Calculations on the reaction MeOH → OMe* + H* (dissociative adsorption) on rutile-TiO2(110), adsorbate-free (in-plane supercell area 1.15 nm²) with r2SCAN+rVV10 (remark: sensitive to the slab's thickness) yield a d(H–O) at the TS (bond formed) of 1.22 Å, a d(O–Ti) at the TS (bond formed) of 1.99 Å, a TS bond length of the H–O bond that is cleaved of 1.22 Å and a minimum possible magnitude of the imaginary frequency at the saddle point of 839 cm-1.